Simulation summary

r2SCAN on r2SCAN+rVV10 geometries predicts that the adsorbed product of the step O-MoCl4* + AlMe3 → O-MoMeCl3* + AlMe2Cl (earlier: MoCl5 binds at O-H and loses Cl as HCl) on α-cristobalite SiO2(101) with 4.9 single silanols per nm² (coverage 0.61 per nm²) (remark: the product may have lower forms) has an adsorption-induced vacuum level shift ΔE_vac (relative to the surface without adsorbate) of -0.10 eV.
HSE06 on r2SCAN geometries predicts that an In atom (neighbours O at 2.09, 2.17, 2.19, 2.20, 2.33 and 2.60 Å; nearest metal Ga at 3.13 Å; 4.62 Å from the defect) at an O vacancy (charge +1; the missing O was bonded to 1 In, 1 Ga and 2 Zn; nearest metals Ga at 1.8 Å, Zn at 2.1 Å, Zn at 2.1 Å, In at 2.7 Å and In at 3.2 Å) in amorphous InGaZnO4 (remark: a learned potential made the glass; this form is never the stable one in HSE06) has a N_s↑ − N_s↓ in the atom's PAW sphere of 0.001 electrons, a n_p↑ − n_p↓ within the atomic PAW sphere of 0.001 electrons and a d spin density integrated over the atom's PAW sphere of 0.000 electrons.
r2SCAN+rVV10 gives MoF6 adsorbed on a-HfO₂ (6.7 OH/nm²) (1.19 nm² cell) (remark: includes a rearrangement of the surface; one patch of a glass that a learned potential made) a change in the cell's dipole moment on adsorption (positive if its positive end points outward) of -0.25 e Å, a ZPVE contribution to the adsorption energy of 0.09 eV and an adsorption entropy ΔS_ads at 250 °C and 1 bar, harmonic approximation of -181 J/(mol K).
RPBE//rev-vdW-DF2 predicts that H loss from cyclo[C(CH₂CH₃)CH₂CH₂CHCHCH]* to the surface, giving cyclo[C(CH₂CH₃)CH₂CHCHCHCH]* + H*, on Ru(101̄5) has an intrinsic activation energy of the surface step, from the adsorbed reactant of 0.46 eV and a transition-state level on the energy profile, with the gas-phase reactant as zero of -0.94 eV.
HSE06 on r2SCAN+rVV10 geometries predicts that Sn-doped t-HfO₂ (P42/nmc) with 3.12% cation substitution and 3.12% of O sites vacant, the vacancies left uncompensated (stress-free, one quasi-random Hf31SnO62 cell) (remark: the same calculation in r2SCAN+rVV10 missed its lab check) has an energy relative to the polar orthorhombic Pca2_1 phase of 42.4 meV per formula unit.
rev-vdW-DF2//r2SCAN+rVV10 gives N/Mo(110) with 14.3 N atoms nm⁻² adsorbed on the originally clean surface (0.84 nm² cell) (remark: a rebuilt layer, which a real surface needn't reach; r2SCAN+rVV10 missed its lab check on level shifts) a Φ of 5.00 eV and a Δφ vs. the unmodified surface of 0.23 eV.